First-principles data

Calculations on LiCu3Re6Te3Se6S2 (R-3c, #167) with r²SCAN yield a magnetic moment of 0.00 μB per atom.
With strained cells' stresses (r²SCAN+rVV10), we obtain for CsPbAs (P63mc, #186) a longitudinal elastic modulus (AMSET input) of 43 GPa.
With r²SCAN, we obtain for Y2NiIr (Fm-3m, #225) a crystal density of 9.08 g/cm3, an E_hull (compound itself excluded from the hull) of 39 meV per atom, an E_coh per atom of 5.63 eV per atom and a N(E_F) of 0.53 per eV per atom.
With HSE06, we obtain for CsIn(TeO3)BrCl (P-1, #2) a V/N of 26.5 Å³/atom.
With isotropic Eliashberg theory in r²SCAN, we obtain for MoN (P-6m2) a T_c (iso. Eliashberg, r2SCAN) of 8.6 K. In the lab, MoN (phase not stated) shows a superconducting temperature of 12 K (maximum reported value).
Calculations on Tl2La2Ag4ThTe8 (C2/m, #12) with r²SCAN yield a shear modulus of 15 GPa and an elastic modulus (E) of 37 GPa.
With r²SCAN+rVV10, we obtain for GaAsSe (R-3m, #166) a bulk modulus of 29 GPa.
With phonons at Γ and the response to a field (r²SCAN), we obtain for NaCu3TiSe4 (P-43m) (temperature: 900, bands: hse06, carriers: electrons, doping: 19) a zero-frequency dielectric constant ε(0) given to AMSET of 7.2 and an effective polar optical phonon energy of 29 meV.
Calculations on PbPtSe3 (R-3) with perturbation theory (r²SCAN) yield an AMSET input high-frequency relative permittivity of 21.1.
With r²SCANh, we obtain for ScGa7P8 (F-43m, #216) a calculated energy band gap of 2.20 eV.
With r²SCAN, we obtain for Cs3CdBiTe (Pmc21, #26) a V/N of 47.5 Å³/atom.
With HSE06, we obtain for YPaO4 (P4/mmm) a V/N of 12.7 Å³/atom.